{"compound": "Ga5AlN6", "space_group": "Cm", "system": "(010) plane strained biaxially by +0.8%", "method": "GFN1-xTB (tight binding)", "mean atomic volume [Å³/atom]": 12.9}